Simulation summary

At the r2SCANh level, BaSnN₂ [I4̄2d] shows a calculated direct band gap of 2.639 eV.
At the r2SCAN meta-GGA level, ordered Ag₂GeTe₂.₅S₀.₅ [Cm] (remark: doubtful: the gap is so narrow that the bands may be inverted) shows a conduction-band effective mass of 0.10 m_e.